At the harmonic transition-state theory on optB88-vdW//rev-vdW-DF2 level, the reaction acac* + N2H4* → Hacac* + NH2NH* on Ru(10-11) (Hacac: acetylacetone (enol), acac: acetylacetonate) (remark: the same calculation in rev-vdW-DF2 missed its lab check on barriers; the barrier may be too low, as DFT didn't follow the whole path) shows a log10 of the forward rate coefficient in s⁻¹ per surface site at 200 °C, for unit coverages of the reactants of 5.2, a log10 of the forward rate coefficient in s⁻¹ per surface site at 300 °C, for unit coverages of the reactants of 6.5, a log10 of the forward rate coefficient in s⁻¹ per surface site at 400 °C, for unit coverages of the reactants of 7.5 and a log10(k_rev/s⁻¹) at 300 °C, per site at unit coverages of 6.5.
According to harmonic transition-state theory on optB88-vdW//rev-vdW-DF2, splitting of SiH2OC(CH3)(CHC(CH3)(O))* on Mo(111) into co-product adsorbates acetylacetonate (acac*) and SiH2* (acac: acetylacetonate) (remark: the same calculation in rev-vdW-DF2 missed its lab check on barriers; the barrier may be too low, as DFT didn't follow the whole path) has a log₁₀ of the forward rate constant k_f (s⁻¹) at 200 °C of 8.5, a log₁₀ of the forward rate constant k_f (s⁻¹) at 300 °C of 9.3, a log₁₀ of the forward rate constant k_f (s⁻¹) at 400 °C of 9.9 and a log10(k_rev/s⁻¹) at 300 °C, per site at unit coverages of 4.8.
At the harmonic transition-state theory on optB88-vdW//rev-vdW-DF2 level, the reaction Rh(acac)3* + H* → Rh(acac)2* + Hacac* on Rh(111) (Hacac: acetylacetone (enol), acac: acetylacetonate) (remark: the same calculation in rev-vdW-DF2 missed its lab check on barriers; only an estimate, as no saddle converged) shows a log10 of the forward rate coefficient in s⁻¹ per surface site at 200 °C, for unit coverages of the reactants of -2.3, a log10 of the forward rate coefficient in s⁻¹ per surface site at 300 °C, for unit coverages of the reactants of 0.6, a log10 of the forward rate coefficient in s⁻¹ per surface site at 400 °C, for unit coverages of the reactants of 2.6 and a log10(k_rev/s⁻¹) at 300 °C, per site at unit coverages of -6.8.
According to harmonic transition-state theory on optB88-vdW//rev-vdW-DF2, the reaction CHCHCCH* + O* → CHCCHC* + OH* on the Ir(211) surface (remark: the same calculation in rev-vdW-DF2 missed its lab check on barriers) has a log10 of the forward rate coefficient in s⁻¹ per surface site at 200 °C, for unit coverages of the reactants of 0.4, a log10 of the forward rate coefficient in s⁻¹ per surface site at 300 °C, for unit coverages of the reactants of 2.6, a log10 of the forward rate coefficient in s⁻¹ per surface site at 400 °C, for unit coverages of the reactants of 4.3 and a log10(k_rev/s⁻¹) at 300 °C, per site at unit coverages of 4.6.